{"formula": "Ga5InSe4S2", "sg": "Cm", "case": "isolated sheet, 1 ML", "xc": "HSE06@PBE", "remark": "doubtful", "VBM depth below vacuum [eV]": 6.40}
{"formula": "(100)-oriented PbFCl-type LaOCl surface", "case": "slab thickness = 4.1 Å", "xc": "WC", "VBM depth below vacuum [eV]": 7.00}
{"formula": "(11-20)-oriented Zn2SSe surface", "sg": "P3m1", "case": "slab thickness = 9.9 Å", "xc": "DFT (PBE)", "VBM depth below vacuum [eV]": 5.90}
{"formula": "(100)-oriented theta-Al2O3 surface", "case": "slab thickness = 5.8 Å", "xc": "DFT (PBE)", "VBM depth below vacuum [eV]": 6.97}
{"formula": "Ga2TeS", "case": "isolated sheet", "xc": "HSE06@PBE", "remark": "doubtful", "VBM depth below vacuum [eV]": 5.07}
{"formula": "cubic SrF2", "sg": "Fm-3m", "case": "(110) surface, 10.2 Å film", "lab value": "SrF2 (Fm-3m): ionisation energy = 10.96 eV (printed as work function, Fermi energy plus half the gap)", "xc": "DFT (PBE)", "VBM depth below vacuum [eV]": 6.43}
{"formula": "(11-20)-oriented AlBNP surface", "sg": "P3m1", "case": "slab thickness = 9.5 Å", "xc": "WC", "VBM depth below vacuum [eV]": 5.08}
{"formula": "Ga2AlAs3", "sg": "Cmc21", "case": "(110) surface, 11.8 Å film", "xc": "DFT (PBEsol)", "VBM depth below vacuum [eV]": 5.14}
{"formula": "(110)-oriented β-cristobalite SiO2 surface", "sg": "I-42d", "case": "slab thickness = 7.1 Å", "lab value": "SiO2 (amorphous): ionisation energy = 9.4 eV", "xc": "DFT (PBEsol)", "VBM depth below vacuum [eV]": 8.12}
{"formula": "(11-20)-oriented SnNaN surface", "sg": "P63mc", "case": "slab thickness = 10.0 Å", "xc": "DFT (PBEsol)", "VBM depth below vacuum [eV]": 3.49}
{"formula": "BiSbSe2Te", "sg": "R3m", "case": "isolated sheet, 1 ML", "xc": "DFT (LDA)", "VBM depth below vacuum [eV]": 5.66}
{"formula": "r-BN", "sg": "R3m", "case": "sheet, 2 layers", "xc": "rSCAN", "remark": "doubtful", "VBM depth below vacuum [eV]": 6.04}
{"formula": "InGaAsSb", "sg": "P3m1", "case": "(11-20) surface, 6.4 Å film", "xc": "PBE+D3", "VBM depth below vacuum [eV]": 4.89}
{"formula": "KO4Cl", "sg": "Pnma", "case": "(001) surface, 10.9 Å film", "xc": "DFT (PBEsol)", "VBM depth below vacuum [eV]": 7.43}
{"formula": "Ga3Te2Se", "case": "isolated sheet", "xc": "DFT (PBEsol)", "VBM depth below vacuum [eV]": 5.13}
{"formula": "(11-20)-oriented CdMgS2 surface", "sg": "R3m", "case": "slab thickness = 4.1 Å", "xc": "HSE06@PBE", "VBM depth below vacuum [eV]": 7.11}